DFT results

With G₀W₀@r²SCAN, we obtain for LaH2Br [R-3m] an offset of the lowest direct bandgap above the fundamental bandgap in one-shot GW before excitonic corrections of 0.12 eV.

Calculations on LiAl2NbO6 [R3] with G₀W₀@r²SCAN yield an offset of the lowest direct bandgap above the fundamental bandgap in one-shot GW before excitonic corrections of 0.06 eV.

With G₀W₀@r²SCAN, we obtain for magnesium aluminium hydride [P2] an offset of the lowest direct bandgap above the fundamental bandgap in one-shot GW before excitonic corrections of 0.32 eV.

With G₀W₀@r²SCAN, we obtain for strontium hydride chloride [P4/nmm] an offset of the lowest direct bandgap above the fundamental bandgap in one-shot GW before excitonic corrections of 0.00 eV.

Calculations on vacancy-ordered double perovskite Rb2HfBr6 with G₀W₀@r²SCAN yield an offset of the lowest direct bandgap above the fundamental bandgap in one-shot GW before excitonic corrections of 0.00 eV.

With G₀W₀@r²SCAN, we obtain for ScHBrCl [P6_3mc] an offset of the lowest direct bandgap above the fundamental bandgap in one-shot GW before excitonic corrections of 0.09 eV.

With G₀W₀@r²SCAN, we obtain for calcium titanium trioxide [R-3] an offset of the lowest direct bandgap above the fundamental bandgap in one-shot GW before excitonic corrections of 0.00 eV.

Calculations on potassium aluminium tetrafluoride [P4/mbm] with G₀W₀@r²SCAN yield an offset of the lowest direct bandgap above the fundamental bandgap in one-shot GW before excitonic corrections of 0.03 eV.